Relaxed structures from a DFT study of a free-standing (10-10) film of 12 cation layers cut from α (corundum, R-3c) Al2O3; indexed on a 4.8 × 4.8 × 13.0 Å cell, with 3 HF taken up on each face per 62 Å² cell

They can include metastable forms, forms that only their symmetry keeps from distorting, and reference structures, such as a clean host or a free molecule. Many lattices were held, and may come from another functional. Learned potentials proposed many of the starting structures, and made any amorphous part.

A film (48 Al, 6 F, 6 H and 72 O atoms), relaxed in r2SCAN+rVV10:
132
Lattice="4.7496 0 0 0 12.9631 0 0 0 32.8" pbc="T T F"
H 2.906 2.556 7.008
F 1.8 7.632 7.425
F 3.085 5.224 7.619
O 2.322 2.464 7.768
H 1.08 9.035 7.937
H 0.445 5.441 8.025
O 2.963 12.232 8.168
O 0.895 9.771 8.573
Al 2.342 0.825 8.68
O 1.006 5.406 8.816
Al 2.445 6.793 8.769
Al 2.503 4.054 8.861
F 4.199 3.382 8.958
O 4.041 7.511 9.01
Al 2.251 10.868 8.973
O 0.646 0.997 9.073
Al 0.016 8.881 10.016
O 3.11 5.376 10.094
O 3.281 1.117 10.231
Al 0.065 2.364 10.246
Al 4.732 6.298 10.222
O 1.484 7.574 10.184
O 3.205 9.882 10.178
O 1.694 3.228 10.319
O 1.466 11.786 10.255
Al 0.038 12.82 10.333
O 4.012 7.571 11.502
O 0.73 1.11 11.575
Al 2.4 1.938 11.642
O 3.856 3.234 11.609
Al 2.39 4.578 11.59
Al 2.362 8.364 11.578
O 0.935 9.666 11.555
Al 2.357 11.023 11.626
O 0.736 5.408 11.685
O 3.98 11.915 11.713
O 3.102 9.713 12.816
O 1.665 3.254 12.864
Al 0.008 10.527 12.929
Al 4.74 0.228 13.025
Al 0.01 4.086 12.972
O 3.303 5.4 12.971
Al 4.745 6.732 12.96
O 1.434 11.863 12.994
O 3.099 1.078 13.107
O 1.651 7.55 13.084
O 0.728 5.398 14.229
O 4.008 11.869 14.229
Al 2.375 6.236 14.342
O 3.827 7.559 14.344
Al 2.375 8.871 14.328
O 0.921 1.077 14.366
Al 2.378 2.405 14.36
O 0.725 9.71 14.437
Al 2.367 12.715 14.352
O 4.028 3.241 14.459
O 3.104 1.076 15.609
O 1.645 7.555 15.603
Al 4.748 1.923 15.723
O 1.456 3.244 15.725
Al 0 4.563 15.718
Al 4.749 8.392 15.714
O 3.292 9.715 15.704
Al 4.747 11.029 15.702
O 3.101 5.401 15.834
O 1.643 11.873 15.827
O 4.018 3.242 16.976
O 0.726 9.714 16.969
Al 2.374 0.229 17.08
Al 2.372 4.086 17.102
O 0.917 5.4 17.099
Al 2.374 6.723 17.089
Al 2.375 10.551 17.085
O 3.831 11.871 17.079
O 0.729 1.076 17.195
O 4.021 7.559 17.2
O 1.653 11.874 18.344
O 3.296 1.075 18.438
O 3.1 5.405 18.366
Al 0.003 12.71 18.443
Al 4.742 2.4 18.451
Al 0 6.243 18.475
O 1.453 7.556 18.46
Al 0.001 8.879 18.46
O 1.633 3.246 18.574
O 3.104 9.716 18.573
O 0.725 1.074 19.696
O 4.026 7.565 19.719
Al 2.366 1.924 19.778
O 3.81 3.252 19.809
Al 2.37 8.383 19.844
O 0.929 9.715 19.832
Al 2.385 11.028 19.831
Al 2.384 4.588 19.875
O 4.04 11.861 19.939
O 0.728 5.402 19.987
O 1.605 3.2 21.091
O 3.112 9.707 21.118
Al 0.027 0.213 21.161
O 3.106 1.043 21.229
Al 4.732 4.092 21.178
O 3.311 5.449 21.248
Al 4.738 6.752 21.225
Al 0.017 10.537 21.213
O 1.482 11.881 21.193
O 1.639 7.544 21.301
Al 2.414 2.296 22.471
O 3.841 3.33 22.549
O 4.071 11.887 22.484
O 0.908 1.034 22.572
O 0.832 5.233 22.626
O 3.861 7.541 22.619
Al 2.36 8.817 22.581
Al 2.442 12.751 22.557
O 0.737 9.739 22.708
Al 2.393 6.234 22.787
O 3.023 1.154 23.73
Al 4.628 4.247 23.831
O 1.669 7.604 23.794
F 1.828 11.732 23.844
Al 0.132 11.061 23.942
Al 0.073 8.321 24.034
O 3.384 9.709 23.988
Al 4.718 1.327 24.122
O 3.272 5.344 24.232
O 0.591 2.882 24.635
H 2.822 9.674 24.779
H 3.458 6.08 24.867
O 4.701 12.652 25.035
F 0.715 9.891 25.184
F 4.177 7.483 25.378
H 0.539 12.56 25.792

A film (48 Al, 6 F, 6 H and 72 O atoms), relaxed in r2SCAN+rVV10:
132
Lattice="4.7496 0 0 0 12.9631 0 0 0 32.3" pbc="T T F"
H 3.287 8.945 7
F 2.955 1.162 7.174
F 1.655 11.752 7.383
O 2.475 8.979 7.518
H 3.664 2.56 7.686
H 4.313 11.936 7.769
O 1.778 5.757 7.926
O 3.85 3.296 8.322
Al 2.394 7.314 8.438
Al 2.296 0.315 8.507
Al 2.243 10.544 8.596
O 3.75 11.88 8.558
Al 2.493 4.391 8.726
F 0.58 9.815 8.677
O 0.703 1.036 8.758
O 4.103 7.468 8.815
Al 4.728 2.403 9.764
O 1.632 11.852 9.839
O 3.259 1.092 9.928
O 1.539 3.404 9.929
O 3.277 5.307 10.01
O 1.464 7.608 9.981
Al 4.68 8.848 9.998
Al 0.013 12.783 9.968
Al 4.707 6.335 10.084
O 3.06 9.721 10.078
O 0.733 1.092 11.247
Al 2.383 1.885 11.322
O 3.81 3.187 11.304
O 4.016 7.593 11.322
Al 2.358 11.062 11.333
Al 2.388 4.544 11.38
Al 2.348 8.428 11.396
O 0.891 9.717 11.356
O 4.011 11.894 11.432
O 0.767 5.438 11.466
O 1.643 3.236 12.566
O 3.082 9.737 12.618
Al 0.001 0.253 12.704
Al 4.737 4.049 12.681
O 3.312 5.385 12.749
Al 4.737 10.571 12.719
O 1.444 11.883 12.714
O 3.095 1.072 12.827
Al 0.007 6.713 12.779
O 1.648 7.563 12.86
O 0.739 5.393 13.986
O 4.019 11.882 13.973
O 0.919 1.083 14.086
Al 2.37 2.395 14.076
Al 2.381 6.237 14.113
O 3.826 7.559 14.122
Al 2.368 8.887 14.112
Al 2.372 12.72 14.082
O 4.021 3.234 14.186
O 0.718 9.723 14.21
O 3.101 1.078 15.342
O 1.644 7.561 15.37
Al 4.747 1.918 15.452
O 1.455 3.242 15.455
Al 0.001 4.557 15.462
Al 4.747 8.404 15.485
O 3.291 9.723 15.475
Al 4.748 11.042 15.458
O 3.105 5.4 15.591
O 1.646 11.881 15.57
O 4.017 3.24 16.712
O 0.726 9.722 16.734
Al 2.374 0.236 16.819
Al 2.37 4.083 16.842
O 0.917 5.398 16.849
Al 2.373 10.561 16.845
O 3.83 11.88 16.829
O 0.728 1.079 16.934
Al 2.375 6.723 16.852
O 4.02 7.563 16.962
O 3.101 5.406 18.117
O 1.653 11.881 18.094
O 3.295 1.081 18.182
Al 4.74 2.403 18.191
Al 0.001 6.245 18.228
O 1.453 7.557 18.218
Al 0 8.883 18.222
Al 0.003 12.716 18.191
O 1.632 3.247 18.318
O 3.102 9.722 18.331
O 0.724 1.077 19.444
Al 2.365 1.927 19.526
O 4.026 7.568 19.476
O 3.809 3.255 19.554
Al 2.385 4.591 19.622
Al 2.371 8.387 19.6
O 0.928 9.72 19.59
Al 2.384 11.032 19.584
O 0.729 5.404 19.737
O 4.039 11.867 19.686
O 1.605 3.202 20.838
Al 0.024 0.212 20.907
Al 4.733 4.096 20.923
O 3.111 9.709 20.872
O 1.481 11.886 20.947
O 3.106 1.048 20.982
O 3.312 5.453 20.999
Al 4.739 6.755 20.982
Al 0.014 10.541 20.97
O 1.639 7.548 21.056
Al 2.413 2.306 22.221
O 4.062 11.882 22.226
O 0.908 1.031 22.322
O 3.844 3.333 22.293
Al 2.36 8.821 22.336
Al 2.442 12.755 22.305
O 0.833 5.238 22.374
O 3.863 7.548 22.376
Al 2.394 6.238 22.54
O 0.741 9.751 22.464
O 3.02 1.173 23.489
O 1.67 7.605 23.546
Al 4.629 4.249 23.576
F 1.793 11.789 23.628
O 3.373 9.724 23.746
Al 0.13 11.059 23.708
Al 0.077 8.325 23.797
Al 4.729 1.325 23.864
O 3.273 5.344 23.981
O 0.598 2.882 24.373
H 2.81 9.668 24.535
H 3.459 6.08 24.617
O 4.647 12.624 24.786
F 0.718 9.852 24.921
F 4.168 7.478 25.13
H 3.832 12.659 25.3
